DFT results

Ni3Si in Pm-3m, interstitial Al
functional: optB86b-vdW on r²SCAN geometries
remark: not checked against measurements; a lower, disordered structure isn't counted; it pushes an atom of Ni off its site
solution energy (against bulk Al): 2.64 eV

Nb4N3 in I4/mmm, Os on N's site, the lowest of the inequivalent sites, rich limits set by the pure elements or spontaneous vacancies, ignoring other compounds
functional: RPBE on r²SCAN geometries
remark: not checked against measurements
solution energy (Nb-rich, Os from bulk Os): 5.48 eV
solution energy (N-rich, Os from bulk Os): 7.31 eV

excess Fe atom in non-crystalline InGaZnO₄, charge +3, Fermi level at mid-gap, mean over cells' lowest sites
functional: PBEsol on r²SCAN geometries
remark: not checked against measurements; a learned potential made the glass
solution energy (against bulk Fe): -1.94 eV
solution energy (against a free Fe atom): -7.60 eV

MoSi2 in I4/mmm, Co on Si's site
functional: optB86b-vdW on r²SCAN geometries
remark: not checked against measurements; may not be converged with the cell's size
solution energy (against bulk Co and bulk Si): 2.08 eV

scandium trialuminide (Al₃Sc) in Pm3̄m, substitutional antimony impurity at the aluminum site (Sb_Al), rich limits set by the pure elements or spontaneous vacancies, ignoring other compounds
functional: PBEsol on r²SCAN geometries
remark: not checked against measurements
solution energy (Al-rich, Sb from bulk Sb): 0.72 eV
solution energy (Sc-rich, Sb from bulk Sb): 0.08 eV

an extra Li atom in amorphous W4N, relaxed from the largest voids, mean over sites
functional: PBEsol on r²SCAN geometries
remark: not checked against measurements; a learned potential made the glass
solution energy (against bulk Li): 0.12 eV

iridium(IV) oxide (IrO₂) in P4₂/mnm, substitutional silver impurity at the iridium site (Ag_Ir), rich limits set by the pure elements or spontaneous vacancies, ignoring other compounds
functional: optB86b-vdW on r²SCAN geometries
remark: not checked against measurements
solution energy (Ir-rich, Ag from bulk Ag): 2.71 eV
solution energy (O-rich, Ag from bulk Ag): -0.13 eV

HfN in Fm-3m, Cr on Hf's site, rich limits set by the pure elements or spontaneous vacancies, ignoring other compounds
functional: PBEsol on r²SCAN geometries
remark: not checked against measurements
solution energy (Hf-rich, Cr from bulk Cr): 2.98 eV
solution energy (N-rich, Cr from bulk Cr): 1.09 eV

rhenium (Re) in P6₃/mmc, substitutional bismuth (Bi_Re)
functional: r2SCAN meta-GGA
remark: not checked against measurements
solution energy (against bulk Bi): 3.16 eV

titanium disilicide (TiSi₂) in Cmcm, substitutional palladium impurity at the silicon site (Pd_Si), the lowest of the inequivalent sites
functional: RPBE on r²SCAN geometries
remark: not checked against measurements
solution energy (against bulk Pd and bulk Si): -0.68 eV

single Ca interstitial in borosilicate glass containing four B per 15 Si atoms, charge +2, Fermi level at mid-gap, mean over cells' lowest sites
functional: r²SCAN+rVV10 on r²SCAN geometries
remark: not checked against measurements; the glass is a bond-switching model
solution energy (against bulk Ca): -1.86 eV
solution energy (against a free Ca atom): -4.09 eV

an extra Ge atom in amorphous SiBCN with 8% H, charge +2, Fermi level at mid-gap, mean over cells' lowest sites
functional: r²SCAN+rVV10 on r²SCAN geometries
remark: not checked against measurements; the glass is a bond-switching model; the guest binds to a flaw of the glass in some cells; the glass settled further in some cells
solution energy (against bulk Ge): 0.86 eV
solution energy (against a free Ge atom): -3.20 eV